{"compound": "orthorhombic Ni2Si", "system": "Ni_i center", "method": "LDA", "single-atom nickel binding energy in the host [eV]": -2.92, "ΔV_rel(Ni_i) [Å3]": 17.1, "difference in total cell magnetic moment (with minus without one interstitial Ni atom) [μB]": 0.00}
{"compound": "Sr3Mg4Si4", "space_group": "Immm", "system": "interstitial Ni", "method": "r2SCAN", "single-atom nickel binding energy in the host [eV]": -0.74, "ΔV_rel(Ni_i) [Å3]": 17.3, "difference in total cell magnetic moment (with minus without one interstitial Ni atom) [μB]": 0.00}
{"compound": "α-PbO2", "system": "Ni_i center", "method": "r2SCAN", "single-atom nickel binding energy in the host [eV]": 2.31, "ΔV_rel(Ni_i) [Å3]": 22.2, "difference in total cell magnetic moment (with minus without one interstitial Ni atom) [μB]": 1.99}
{"compound": "Ta2Ge", "space_group": "Pnma, no. 62", "system": "Ni_i center", "method": "LDA", "single-atom nickel binding energy in the host [eV]": -1.77, "ΔV_rel(Ni_i) [Å3]": 13.1, "difference in total cell magnetic moment (with minus without one interstitial Ni atom) [μB]": 0.00}